compound, functional, mean magnitude of the group velocity on the Fermi surface [10⁵ m/s]
simple cubic As, rev-vdW-DF2, 16.48